formula  symmetry  case  functional  cell volume per atom [Å^3/atom]
GaAl2Sb3  I-4m2  -1% axial strain in the [001] direction  PBE  30.3
Zn5SeTe4  Imm2  -  PBEsol  26.8
MnCoPtNi5  Pmmm  under biaxial strain of -1% in the (001) plane  PBE  11.7
Co3Sn3Si  Cm  -  PET-OMat-S (machine-learned potential)  17.0